Calculated properties

Crystal; System; Theory; Remark; Thermochemical threshold at 0 K [eV]
gas-phase ion-pair formation e⁻ + BCl2(OSiMe3) → BCl(OSiMe3)⁺ + Cl⁻ + e⁻; -; CCSD(T)//ωB97X-D3(BJ); not checked against measurements; 7.54
gas-phase ion-pair formation e⁻ + CrCpF → CrCp⁺ + F⁻ + e⁻; -; r²SCAN-D4//ωB97X-D3(BJ); not checked against measurements; 8.72
gas-phase dissociative ionization e⁻ + PH(NMe2) → PH + NMe2⁺ (rearranged) + 2 e⁻; -; PBE0-D3(BJ)//ωB97X-D3(BJ); not checked against measurements; 8.77
gas-phase ion-pair formation e⁻ + NbPhF4 → NbPhF3⁺ + F⁻ + e⁻; -; B2GP-PLYP-D3(BJ)//ωB97X-D3(BJ); not checked against measurements; 9.03
gas-phase dissociative ionization e⁻ + SbCl2(NHtBu) → SbCl2 + NHtBu⁺ (rearranged) + 2 e⁻; -; B2GP-PLYP-D3(BJ)//ωB97X-D3(BJ); not checked against measurements; 7.66
gas-phase dissociative ionization e⁻ + IrCp(vtms)(CO) → IrCp(vtms) + CO⁺ + 2 e⁻; vtms: vinyltrimethylsilane; B2GP-PLYP-D3(BJ)//ωB97X-D3(BJ); not checked against measurements; 16.42
gas-phase dissociative ionization e⁻ + Hf(NH2)2(NMe2) → Hf(NH2)2 + NMe2⁺ (rearranged) + 2 e⁻; -; r²SCAN-D4//ωB97X-D3(BJ); "not checked against measurements; the spin-orbit correction may lower a closed shell slightly too much"; 10.10
gas-phase ion-pair formation e⁻ + NbCl4(NEtMe) → NbCl4⁻ + NEtMe⁺ (rearranged) + e⁻; -; ωB97M-V//ωB97X-D3(BJ); not checked against measurements; 4.87
the gas-phase dissociative ionization e⁻ + Cr(CO)4(NCMe) → Cr(CO)4 + MeCN⁺ + 2 e⁻; NCMe: acetonitrile; ωB97M-V//ωB97X-D3(BJ); not checked against measurements; 13.16
gas-phase dissociative electron attachment e⁻ + Hf(iPr)Cl3 → Hf(iPr)Cl2⁻ + Cl; -; CCSD(T)//ωB97X-D3(BJ); not checked against measurements; 4.28
the gas-phase dissociative ionization e⁻ + BMe2Ph → BMePh⁺ + CH3 + 2 e⁻; -; B2GP-PLYP-D3(BJ)//ωB97X-D3(BJ); not checked against measurements; 10.01
the gas-phase dissociative ionization e⁻ + Pt(CO)2(py) → Pt(CO)2⁺ + pyridine + 2 e⁻; py: pyridine; B2GP-PLYP-D3(BJ)//ωB97X-D3(BJ); not checked against measurements; 9.90
gas-phase dissociative electron attachment e⁻ + CrCp(CO)2(NO) → CrCp(CO)(NO)⁻ + CO; -; r²SCAN-D4//ωB97X-D3(BJ); "not checked against measurements; the double hybrid and the other functionals disagree"; 0.63
gas-phase dissociative electron attachment e⁻ + SiCpMe3 → SiCpMe2⁻ + CH3; -; CCSD(T)//ωB97X-D3(BJ); not checked against measurements; 2.62
gas-phase dissociative electron attachment e⁻ + ScCl2(OtBu) → ScCl2 + OtBu⁻; -; ωB97M-V//ωB97X-D3(BJ); "not checked against measurements; unsure, as CCSD(T) disagrees"; 3.34
gas-phase ion-pair formation e⁻ + Mo(NMe2) → Mo⁻ + NMe2⁺ (rearranged) + e⁻; -; B2GP-PLYP-D3(BJ)//ωB97X-D3(BJ); not checked against measurements; 7.49
gas-phase ion-pair formation e⁻ + GeCl2(NMe2)2 → GeCl2(NMe2)⁻ + NMe2⁺ (rearranged) + e⁻; -; r²SCAN-D4//ωB97X-D3(BJ); not checked against measurements; 5.75
gas-phase dissociative ionization e⁻ + GeMe3(NHMe) → GeMe3⁺ + NHMe + 2 e⁻; -; CCSD(T)//ωB97X-D3(BJ); not checked against measurements; 9.91
the gas-phase dissociative ionization e⁻ + Zr(OMe)4(NCMe) → Zr(OMe)4⁺ + MeCN + 2 e⁻; NCMe: acetonitrile; B2GP-PLYP-D3(BJ)//ωB97X-D3(BJ); not checked against measurements; 9.33
the gas-phase dissociative electron attachment e⁻ + Al(iPr)3 → Al(iPr)2⁻ + iPr; -; CCSD(T)//ωB97X-D3(BJ); not checked against measurements; 1.90
dissociative attachment of an electron to the isolated 1:1 pyridine adduct of CuCl to give the CuCl⁻ anion and free pyridine; py: pyridine; CCSD(T)//ωB97X-D3(BJ); not checked against measurements; 0.83
gas-phase dissociative electron attachment e⁻ + Ti(NCO)(NMe2)3 → Ti(NMe2)3⁻ + NCO; -; r²SCAN-D4//ωB97X-D3(BJ); "not checked against measurements; a ground state's spin is unsure"; 5.01
gas-phase dissociative electron attachment e⁻ + NbCl5(SMe2) → NbCl5⁻ + Me2S; -; B2GP-PLYP-D3(BJ)//ωB97X-D3(BJ); not checked against measurements; -2.08
the gas-phase dissociative ionization e⁻ + SiF3(hmds) → SiF2(hmds) + F⁺ + 2 e⁻; hmds: bis(trimethylsilyl)amido; ωB97M-V//ωB97X-D3(BJ); not checked against measurements; 24.52
gas-phase dissociative ionization e⁻ + AsMe2(OiPr) → AsMe(OiPr)⁺ + CH3 + 2 e⁻; -; B2GP-PLYP-D3(BJ)//ωB97X-D3(BJ); not checked against measurements; 9.69
gas-phase dissociative electron attachment e⁻ + CrO2(OH)(OtBu) → CrO2(OH)⁻ + OtBu; -; ωB97M-V//ωB97X-D3(BJ); "not checked against measurements; the double hybrid and the other functionals disagree"; 0.13
gas-phase dissociative electron attachment e⁻ + MoCl3(NMe2) → MoCl2(NMe2)⁻ + Cl; -; CCSD(T)//ωB97X-D3(BJ); not checked against measurements; 2.09
the gas-phase dissociative electron attachment e⁻ + PH(NEtMe)2 → PH(NEtMe) + NEtMe⁻; -; ωB97M-V//ωB97X-D3(BJ); not checked against measurements; 2.29
gas-phase dissociative ionization e⁻ + SbMe2(NEtMe) → SbMe(NEtMe) + CH3⁺ + 2 e⁻; -; r²SCAN-D4//ωB97X-D3(BJ); not checked against measurements; 12.34
gas-phase ion-pair formation e⁻ + In(NMe2)2 → In(NMe2)⁻ + NMe2⁺ (rearranged) + e⁻; -; r²SCAN-D4//ωB97X-D3(BJ); not checked against measurements; 6.35
the gas-phase dissociative ionization e⁻ + AlMe2(NC4H8) → AlMe(NC4H8)⁺ + CH3 + 2 e⁻; ligand: pyrrolidino; ωB97M-V//ωB97X-D3(BJ); not checked against measurements; 9.69
gas-phase dissociative ionization e⁻ + SnH(NMe2)2 → SnH(NMe2) + NMe2⁺ (rearranged) + 2 e⁻; -; ωB97M-V//ωB97X-D3(BJ); not checked against measurements; 6.72